DFT results

Calculations on MoS2: monolayer MoS2 with 1 Mo, 1 O and 2 H added, structure 1a5fab with PBEsol yield an energy relative to the initial configuration of -0.87 eV.